crystal  system  method  theoretical E<sub>gap</sub> [eV]
MoRuGe  film with its surfaces parallel to the (11-20) planes, ~8 Å thick, indexed on the ordered crystal's axes, outermost Ru replaced by W  HSE  0.00